DFT results

Formula  Space group  Case  Theory  Substitution energy [eV]
orthorhombic InGa3N2As2  Cmm2  oxygen on the nitrogen site, on 1 of 8 sublattice sites  r2SCAN meta-GGA  -2.74